| crystal | system | theory | remark | transition-state energy referenced to the reactants at infinite separation [eV] | activation barrier from the adsorbed state [eV] |
|---|---|---|---|---|---|
| amorphous SiO2 with 4.1 OH/nm² | reaction O-[C5H15N2Si]* + MoO2Cl2 → O-MoOCl2(O[C5H15N2Si])* at a full inhibitor layer of tris(dimethylamino)(methyl)silane (bound by SiMe(NMe2)3 + H* → SiC5H15N2* + C2H7N; 1.4 per nm²), supercell area of 1.45 nm² | r2SCAN+rVV10 | not checked against measurements; a higher saddle may lie on the way; an unconfirmed saddle; one patch of a glass that a learned potential made; other bonds change too; the slab has a lower form | -0.16 | 0.48 |